DFT results

BeMg3SeTe2S in Cm
functional: PBEsol+D3(BJ)
electron band mass: 0.22 mₑ